{"formula": "ZnIn2SnAs4", "sg": "I-42m", "case": "P_As, 1 of 16 replaced", "xc": "DFT (LDA)", "remark": "doubtful: it includes the strain energy of another functional's geometry", "substitution energy E_sub [eV]": 0.0}
{"formula": "Ag3BiTe4", "sg": "Pmn21", "xc": "PET-MAD-S 1.6 (machine-learned potential)", "formation energy per atom [eV atom⁻¹]": 0.0}